Calculated properties

V5IrPt4 (P4/mmm) was studied in DFT (r2SCAN), where its electric field gradient Vzz at Ir equals 7.00 ×10²¹ V/m², its iridium electric field gradient (EFG) asymmetry parameter equals 0.00, its modulus of the iridium nuclear quadrupole coupling e²Qq/h equals 138 MHz and its highest Ir NQR frequency equals 69.1 MHz. Within DFT (r2SCAN), IrPdSb (P2_1/m) is found to have an electric field gradient Vzz at Ir of 7.18 ×10²¹ V/m², an iridium electric field gradient (EFG) asymmetry parameter of 0.16, a modulus of the iridium nuclear quadrupole coupling e²Qq/h of 142 MHz and a highest Ir NQR frequency of 71.2 MHz. Within DFT (r2SCAN), BaSr2CaPt (P4/mmm) is found to have an electric field gradient Vzz at Pt of -1.50 ×10²¹ V/m² and a platinum electric field gradient (EFG) asymmetry parameter of 0.00. Within DFT (r2SCAN), CoIrPt (I4mm) is found to have an electric field gradient Vzz at Co of -2.86 ×10²¹ V/m², a modulus of the cobalt nuclear quadrupole coupling e²Qq/h of 29.0 MHz, a highest Co NQR frequency of 6.22 MHz, an electric field gradient Vzz at Ir of 4.57 ×10²¹ V/m² and an iridium electric field gradient (EFG) asymmetry parameter of 0.00. Ti4PdAu (P4/mmm) was studied in DFT (r2SCAN), where its electric field gradient Vzz at Au equals -21.5 ×10²¹ V/m² and its gold electric field gradient (EFG) asymmetry parameter equals 0.00. Pt3B2 (R-3c) was studied in DFT (r2SCAN), where its electric field gradient Vzz at Pt equals -15.0 ×10²¹ V/m² and its platinum electric field gradient (EFG) asymmetry parameter equals 0.09. Hg2RhF8 (P-1) was studied in DFT (r2SCAN), where its electric field gradient Vzz at Hg equals 16.6 ×10²¹ V/m², its mercury electric field gradient (EFG) asymmetry parameter equals 0.49, its modulus of the mercury nuclear quadrupole coupling e²Qq/h equals 156 MHz and its highest Hg NQR frequency equals 80.9 MHz. La6PtSn2 (P-62m) was studied in DFT (r2SCAN), where its electric field gradient Vzz at Pt equals 21.1 ×10²¹ V/m² and its platinum electric field gradient (EFG) asymmetry parameter equals 0.23. Ca2Rh4PtB4 (Fmmm) was studied in DFT (r2SCAN), where its electric field gradient Vzz at Pt equals 24.2 ×10²¹ V/m² and its platinum electric field gradient (EFG) asymmetry parameter equals 0.60. Within DFT (r2SCAN), ScPtCu (Cmcm) is found to have an electric field gradient Vzz at Pt of -22.6 ×10²¹ V/m² and a platinum electric field gradient (EFG) asymmetry parameter of 0.74. BiZn2IrO8 (Cmmm) was studied in DFT (r2SCAN), where its electric field gradient Vzz at Ir equals -14.6 ×10²¹ V/m², its iridium electric field gradient (EFG) asymmetry parameter equals 0.94, its modulus of the iridium nuclear quadrupole coupling e²Qq/h equals 289 MHz and its highest Ir NQR frequency equals 164 MHz. AlIrO4 (Cmmm) was studied in DFT (r2SCAN), where its electric field gradient Vzz at Ir equals 17.0 ×10²¹ V/m² and its iridium electric field gradient (EFG) asymmetry parameter equals 0.77. Ba8MgIn2 (C2/m) was studied in DFT (r2SCAN), where its electric field gradient Vzz at Mg equals 0.35 ×10²¹ V/m², its magnesium electric field gradient (EFG) asymmetry parameter equals 0.54, its modulus of the magnesium nuclear quadrupole coupling e²Qq/h equals 1.70 MHz, its highest Mg NQR frequency equals 0.486 MHz, its electric field gradient Vzz at In equals -6.55 ×10²¹ V/m² and its indium electric field gradient (EFG) asymmetry parameter equals 0.65. MgFeIrO6 (P-31c) was studied in r2SCAN+U, where its electric field gradient Vzz at Ir equals 13.0 ×10²¹ V/m², its iridium electric field gradient (EFG) asymmetry parameter equals 0.00, its modulus of the iridium nuclear quadrupole coupling e²Qq/h equals 256 MHz and its highest Ir NQR frequency equals 128 MHz. LiPt (P-6m2) was studied in DFT (r2SCAN), where its electric field gradient Vzz at Pt equals 30.3 ×10²¹ V/m² and its platinum electric field gradient (EFG) asymmetry parameter equals 0.00. LaTiPt2Zn (I-4m2) was studied in DFT (r2SCAN), where its electric field gradient Vzz at Pt equals -30.7 ×10²¹ V/m² and its platinum electric field gradient (EFG) asymmetry parameter equals 0.98.